Calculated properties

With TASK on r2SCAN+rVV10 geometries, we obtain for a shorted capacitor of polar (Pca21) Hf0.5Zr0.5O2 (001) between Ti-ended TiN(111) electrodes (8 cation planes thick, ordered alloy, rock-salt TiN strained to fit the film, abrupt single-domain model, polarization counted from cubic fluorite, with 1/2 O added for each outermost cation at its top interface, polarized away from the top interface) (remark: the same calculation in HSE06 missed its lab check; the film became distorted at an interface) an electron Schottky barrier height with polarization pointing away from the interface of 0.90 eV and an electron barrier height for polarization directed toward the interface of 0.49 eV.